Calculations on the reaction Ge-Se + CH3OH → Ge-OCH3 + H-Se of one molecule with one Ge-Se bond in amorphous GeSe (at one 2.4 Å bond picked as typical, with the attacked Ge bonded to 2 Se and 2 Ge, and the leaving Se to 2 Ge at an angle of 96° to the bond, with the molecule beside it, before it reacts) with r2SCAN+rVV10 (remark: a learned potential made the glass) yield a Bader charge of the attacked Ge of 0.44 e, a Bader charge of the leaving Se of -0.51 e, a Bader charge of the molecule's O of -1.21 e and a Bader charge of the transferred H of 0.60 e.